First-principles data

| crystal | space group | system | method | remark | workfunction [eV] |
|---|---|---|---|---|---|
| Zr2RuPd | P4/mmm | (110) surface, 9.1 Å film | v2-sregTM | - | 4.05 |
| V<sub>5</sub>Mo<sub>4</sub>Rh(110) slab | P4/mmm | film thickness 8.6 Å | HSE | - | 4.69 |
| Ti<sub>3</sub>Se<sub>4</sub>(110) slab | C2/m | film thickness 10.0 Å | r²SCAN | - | 4.57 |
| ScAsS(100) slab | P4/nmm | film thickness 9.1 Å | HISS | doubtful | 5.29 |
| La3NiIn3Ge2 | P-62m | (10-10) surface, 12.9 Å film | r²SCAN | - | 2.85 |
| CrRu<sub>2</sub>(010) slab | Pnma | film thickness 4.0 Å | PBEsol+SOC | - | 4.82 |
| Pd<sub>2</sub>CuIn(100) slab | I4/mmm | film thickness 4.1 Å | optB88-vdW | doubtful | 4.88 |
| Sc<sub>2</sub>N | - | thin film exposing the (001) face, ca. 7 Å thick | DFT-LDA | - | 3.07 |
| Ca<sub>5</sub>Ag<sub>4</sub>Zn(101) slab | P4/mmm | film thickness 14.3 Å | BEEF-vdW | - | 3.40 |
| Mn<sub>3</sub>Al<sub>2</sub>B<sub>2</sub>(100) slab | Cmmm | film thickness 5.7 Å | r²SCAN | - | 4.20 |
| IrGa<sub>2</sub>O<sub>6</sub>(100) slab | Pnnm | film thickness 9.0 Å | HSE | - | 7.53 |
| NbMoCo<sub>4</sub>(10-10) slab | P-3m1 | film thickness 4.0 Å | HSEsol | doubtful | 3.92 |
| HfNbCN(11-20) slab | P3m1 | film thickness 7.8 Å | r2SCAN+SOC | - | 4.03 |
| BaPdSn(001) slab | P2<sub>1</sub>3 | film thickness 10.6 Å | r²SCAN | - | 3.24 |
| NiPtO<sub>3</sub>(11-20) slab | R-3 | film thickness 5.1 Å | r2SCAN+rVV10 | not the ground state | 6.79 |
| ZrCoSi(100) slab | P4/nmm | film thickness 5.6 Å | HSE | - | 3.86 |